Simulation summary

Cu2HgSiSe4 (space group I-42m), -4.5% biaxial strain in the (001) plane
functional: OFR2
average volume per atom: 21.5 A^3/atom